DFT results

hexagonal YbMgSn in P-62m | r²SCAN | formation energy: -0.63 eV per atom